Simulation summary

BaSrRh2O6 (space group P3m1), ε_biax = +3.6% in the (0001) plane, all other strains zero by PBEsol => D(E) averaged from about 0.2 eV below to about 0.2 eV above E_F 0.606 states/eV per atom, strain energy 14.84 meV/atom, average of the two in-plane principal stresses (tension taken as positive) 4.586 GPa
Ni3Cu3Sn2 (space group Pmmm) by WC => D(E) averaged from about 0.2 eV below to about 0.2 eV above E_F 0.546 states/eV per atom
YRu2Zn3 (space group P6/mmm) by HSE12s+SOC => D(E) averaged from about 0.2 eV below to about 0.2 eV above E_F 0.588 states/eV per atom
Sn3Te4 (space group R-3m), -0.75% biaxial strain in the (0001) plane by LDA => D(E) averaged from about 0.2 eV below to about 0.2 eV above E_F 0.281 states/eV per atom, strain energy 0.789 meV/atom, average of the two in-plane principal stresses (tension taken as positive) -0.581 GPa
CaPdAl6 (space group P4/mmm) by revTPSS => D(E) averaged from about 0.2 eV below to about 0.2 eV above E_F 0.290 states/eV per atom
AgCo4 (space group I4/m) by LDA => D(E) averaged from about 0.2 eV below to about 0.2 eV above E_F 0.987 states/eV per atom, spin polarization near the Fermi level -67.07 %, maximum atom-resolved spin moment 1.619 μ_B
CaPdP (space group P63/mmc), (10-10) biaxial strain, ε = +1% by PBEsol => D(E) averaged from about 0.2 eV below to about 0.2 eV above E_F 0.602 states/eV per atom, strain energy 1.635 meV/atom, average of the two in-plane principal stresses (tension taken as positive) 1.352 GPa
Ag4Mg5Al (space group P4/mmm) by PBEsol => D(E) averaged from about 0.2 eV below to about 0.2 eV above E_F 0.296 states/eV per atom
Ti5Pd (space group P4/mmm), +0.8% uniaxial strain along [001] by PBEsol => D(E) averaged from about 0.2 eV below to about 0.2 eV above E_F 1.247 states/eV per atom, strain energy 0.131 meV/atom, σ (uniaxial, tension positive) 0.590 GPa
CaLaIr4As4 (space group P4/mmm), +3% biaxial strain in the (001) plane by PBEsol => D(E) averaged from about 0.2 eV below to about 0.2 eV above E_F 0.612 states/eV per atom, strain energy 20.62 meV/atom, average of the two in-plane principal stresses (tension taken as positive) 5.853 GPa
A15 V3Ir, (110) biaxial strain, ε = +1.2% by PBEsol (remark: doubtful) => D(E) averaged from about 0.2 eV below to about 0.2 eV above E_F 0.737 states/eV per atom
PbHg4S5 (space group I4/mmm) by vdW-DF => D(E) averaged from about 0.2 eV below to about 0.2 eV above E_F 0.314 states/eV per atom
PtPd3Ge2Si2 (space group P4mm) by MGGAC => D(E) averaged from about 0.2 eV below to about 0.2 eV above E_F 0.260 states/eV per atom
YAg2Ga2 (space group I4/mmm), lattice fixed to that of YAg2Al2 by HSE06 => D(E) averaged from about 0.2 eV below to about 0.2 eV above E_F 0.355 states/eV per atom
CoPd5 (space group R32), (0001) biaxial strain, ε = -2% by PBEsol+SOC => D(E) averaged from about 0.2 eV below to about 0.2 eV above E_F 1.331 states/eV per atom, maximum atom-resolved spin moment 2.137 μ_B, largest orbital moment magnitude on any atom 0.112 μ_B
Ba4O3 (space group R-3m), P = 2 GPa by PBEsol => D(E) averaged from about 0.2 eV below to about 0.2 eV above E_F 0.356 states/eV per atom
Ca4Ni4Pb (space group C2/m) by HSE06 => D(E) averaged from about 0.2 eV below to about 0.2 eV above E_F 0.408 states/eV per atom
Au7Li (space group I4/mmm) by BEEF-vdW => D(E) averaged from about 0.2 eV below to about 0.2 eV above E_F 0.282 states/eV per atom
TiW2Se4Te2 (space group P3m1) by rVV10 => D(E) averaged from about 0.2 eV below to about 0.2 eV above E_F 0.423 states/eV per atom
Hf3Si2 (space group P4/mbm) by LDA => D(E) averaged from about 0.2 eV below to about 0.2 eV above E_F 0.729 states/eV per atom
LaCuGe (space group P63/mmc) by TM => D(E) averaged from about 0.2 eV below to about 0.2 eV above E_F 0.454 states/eV per atom
Cu3In2Ag (space group Amm2) by r²SCAN+D4 => D(E) averaged from about 0.2 eV below to about 0.2 eV above E_F 0.233 states/eV per atom
CaScPb6 (space group P4/mmm), lattice fixed to that of CaScIn6 by TPSS => D(E) averaged from about 0.2 eV below to about 0.2 eV above E_F 0.512 states/eV per atom
D022 VAl3 (space group I4/mmm), ε_biax = +2% in the (110) plane, all other strains zero by HSEsol => D(E) averaged from about 0.2 eV below to about 0.2 eV above E_F 0.126 states/eV per atom